Simulation summary

Formula  Symmetry  Case  Theory  Remark  Result
Al1 Co3 Ga2  P4/mmm  (110) facet, slab thickness = 4.0 Å  r²SCAN  -  N(E) within ~0.2 eV of EF 0.448 states/eV per atom; spin polarization near the Fermi level -29.92 %; largest atomic spin magnetic moment 1.514 μB
B1 NpSe  -  -  r²SCAN  doubtful: it includes the strain energy of another functional's geometry  ΔEf -1.58 eV/atom
Cu2 Mg1 Se3 Si1 Te1  Cm  (010) facet, slab thickness = 12.2 Å  PET-OMat-S (machine-learned potential)  -  surface formation energy 0.44 J/m²
Ba1 Ir8 P4  P-1  -  GGA-PBEsol  -  N(E) within ~0.4 eV of EF 0.415 states/eV per atom
Mo1 Nb5  Cmmm  (010) facet, slab thickness = 20.5 Å  LDA  -  N(E) within ~0.2 eV of EF 1.138 states/eV per atom
Ga1 Hf3 N1  Cmcm  neutral Hf interstitial (Hf(i)), 30 atoms per supercell, pure elements as reference  GGA-PBEsol  -  ΔEf 6.11 eV
Al6 In1 Sb7  R3m  neutral Sb monovacancy (VSb) (site 6 of 7), 42 atoms per supercell, pure elements as reference  r²SCAN+D3(BJ)-ATM  doubtful: it includes the strain energy of another functional's geometry  ΔEf 4.02 eV
Al5 Co4 Ni1  P4/mmm  (110) facet, slab thickness = 8.0 Å  HSE  -  N(E) within ~0.2 eV of EF 0.283 states/eV per atom